## orthorhombic CoNiSn2 in Pmm2, uniaxially strained by -1.2% along [100]
MACE-MPA-0 (machine-learned potential) results
remark: doubtful: it relaxed to a cell whose proportions differ from the given one's by over 8%
strain energy Es: 0.167 meV per atom
uniaxial stress (+ tensile, − compressive): -0.264 GPa

## TiSe2, atomically thin sheet, biaxial in-plane strain ε = -1.5%
vdW-DF-cx results
remark: without LO-TO splitting
highest Γ-point phonon frequency: 306 cm^-1

## monoclinic WO3 in P21/c, uniaxial strain ∥ [001]: +1.6%, transverse dimensions constant
DFT-PBE results
remark: doubtful: a control may not isolate what it is meant to, or may not be quite as described
mh* (harmonic average over directions): 1.602 m0
strain energy Es: 1.528 meV per atom
uniaxial stress (+ tensile, − compressive): 2.469 GPa

## TlInP2 in R3m, +1% biaxial strain in the (11-20) plane
DFT-PBE results
calculated bandgap: 0.00 eV

## trigonal PdCo2 in P-3m1
DFT-PBE results
average volume per atom: 12.6 Å³/atom

## tetragonal Sn5MgO6 in P4mm
PBE+D3(BJ) results
enthalpy of formation: -1.51 eV/atom

## AlB2-type MgB2, uniaxially strained by +4.5% along [1-100]
PBEsol+D3(BJ) results
remark: without LO-TO splitting
highest Γ-point phonon frequency: 696 cm^-1

## Ba2Mn2OSe2F2 in I4/mmm, spins ferromagnetic
DFT-PBE results
net magnetic moment μ: 1.11 Bohr magnetons per atom

## TiTaNb2N4 in P4/mmm, at 4.5 GPa
DFT-PBE results
average DOS within approximately ±0.2 eV of the Fermi level: 0.457 states/eV per atom

## matlockite-type BaFI in P4/nmm
DFT-PBEsol results
electron effective mass: 0.46 m0

## monoclinic B4P2AsSb in Cm
MACE-MPA-0 (machine-learned potential) results
enthalpy of formation: 0.00 eV/atom

## tetragonal SiS2
PBE+D3(BJ) results
lowest optical-branch frequency at the BZ center (negative for an imaginary mode): 126.8 cm^-1
orientationally averaged electronic relative permittivity εr,∞: 5.494
direction-averaged n(0): 2.344
ne − no: 0.045

## orthorhombic Ge2BiSb3S8 in C222
PET-OMat-S (machine-learned potential) results
enthalpy of formation: -0.16 eV/atom

## CdI2-type NiO2
PBE0 results
calculated bandgap: 2.96 eV

## rhombohedral Al2PAs in R3m, under biaxial strain of +0.5% in the (0001) plane
DFT-PBEsol results
lowest optical-branch frequency at the BZ center (negative for an imaginary mode): 85.84 cm^-1
orientationally averaged electronic relative permittivity εr,∞: 8.931

## cubic KLaNbRuO6 in F-43m
SevenNet-l3i5 (machine-learned potential) results
average volume per atom: 13.0 Å³/atom

## cubic Lu2Zr2O7 in Fd-3m, keeping the Sc2Zr2O7 lattice
r2SCAN+D3(BJ) results
calculated lowest direct band-gap energy E_dir: 2.678 eV

## monoclinic Cd5PbS6 in Cm
DFT-PBE results
average volume per atom: 27.6 Å³/atom

## cubic Cs2SeBr6 in Fm-3m, uniaxially strained by -1.2% along [111]
DFT-PBEsol results
strain energy Es: 0.353 meV per atom
uniaxial stress (+ tensile, − compressive): -0.253 GPa

## TaNbCN in Pmm2, +2.4% biaxial strain in the (010) plane, other dimensions held
DFT-PBEsol results
average DOS within approximately ±0.2 eV of the Fermi level: 0.559 states/eV per atom
mean Fermi speed: 3.608 10⁵ m/s
strain energy Es: 30.89 meV per atom
mean biaxial stress (tension positive): 17.66 GPa

## monoclinic MoCrC2S2 in P2/m
DFT-PBEsol results
crystallographic density Dx: 5.058 g/cm3
average distance from each atom to its closest neighbor: 2.032 Å
a: 4.700 Å
lattice constant b: 2.992 Å
lattice parameter c: 5.641 Å
angle between the a and c axes of the conventional cell: 102.3 °

## IrCoSi2 in P4/mmm
TPSS results
average volume per atom: 11.8 Å³/atom

## SnSi3CGe3 in Cm, -1.5% biaxial strain in the (010) plane
DFT-PBEsol results
a: 12.36 Å
lattice constant b: 3.829 Å
lattice parameter c: 6.551 Å
crystallographic density Dx: 4.702 g/cm3
average distance from each atom to its closest neighbor: 2.185 Å
minimum distance from Si to its nearest neighbors: 1.880 Å

## 2H-CuAlO2 in P63/mmc
DFT-PBEsol results
calculated bandgap: 1.96 eV